First-principles data

## B at the Σ27 (115)[1-10] symmetric tilt grain boundary in fcc Cu, interstitial, 1.0 solute atoms per nm²
r2SCAN + Landauer transport results
remark: this method missed its lab check on pure metals' clean boundaries; may depend on the cell's size; may not be converged; the boundary changed form in its last relaxation
ΔγGB (specific resistance change from the clean GB): 0.066 fΩ m²
resistance-area product: 0.188 fΩ m²
mean electron reflection probability: 17.5 %
G/A (Landauer): 0.9315 ×10¹⁵ S/m²

## N at the Σ3 (111)[1-10] symmetric tilt grain boundary (coherent twin) in fcc Ir, interstitial, 3.12 solute atoms per nm²
PBEsol + spin-orbit coupling + Landauer transport results
remark: the same calculation in r2SCAN missed its lab check on pure metals' clean boundaries; may not be converged
ΔγGB (specific resistance change from the clean GB): 0.21 fΩ m²
resistance-area product: 0.347 fΩ m²
mean electron reflection probability: 38.6 %
G/A (Landauer): 1.113 ×10¹⁵ S/m²

## titanium occupying aluminum sites at a Σ7 (321)/[-111] symmetrical tilt boundary in RuAl with the CsCl structure, 1.0 solute atoms per nm²
LAK + Landauer transport results
remark: the same calculation in r2SCAN missed its lab check on pure metals' clean boundaries; the solute hardly binds there; the solute's site lies off the boundary plane; may not be converged
ΔγGB (specific resistance change from the clean GB): 0.16 fΩ m²
resistance-area product: 1.34 fΩ m²
mean electron reflection probability: 64.7 %
G/A (Landauer): 0.4814 ×10¹⁵ S/m²

## Ni at the Σ5 (001) twist grain boundary in fcc Rh, substituting for Rh, 1.38 solute atoms per nm²
r2SCAN + Landauer transport results
remark: this method missed its lab check on pure metals' clean boundaries; what a magnetic solute adds depends strongly on the functional; the functionals differ on the solute's moment; may not be converged
ΔγGB (specific resistance change from the clean GB): 0.025 fΩ m²
resistance-area product: 0.424 fΩ m²
mean electron reflection probability: 50.2 %
G/A (Landauer): 1.185 ×10¹⁵ S/m²

## Cl at the Σ5 (310)[001] symmetric tilt grain boundary in bcc W, substituting for W, 3.15 solute atoms per nm²
PBEsol + spin-orbit coupling + Landauer transport results
remark: the same calculation in r2SCAN missed its lab check on pure metals' clean boundaries; the solute changed the boundary's structure; may not be converged
ΔγGB (specific resistance change from the clean GB): 0.52 fΩ m²
resistance-area product: 1.76 fΩ m²
mean electron reflection probability: 58.7 %
G/A (Landauer): 0.3330 ×10¹⁵ S/m²

## Mg impurity in a Σ3(110) twist boundary of BCC Mo, substituting for Mo, 2.37 solute atoms per nm²
r2SCAN + Landauer transport results
remark: this method missed its lab check on pure metals' clean boundaries; the solute hardly binds there; the solute's site lies off the boundary plane; may not be converged
ΔγGB (specific resistance change from the clean GB): 0.184 fΩ m²
resistance-area product: 0.944 fΩ m²
mean electron reflection probability: 52.2 %
G/A (Landauer): 0.5530 ×10¹⁵ S/m²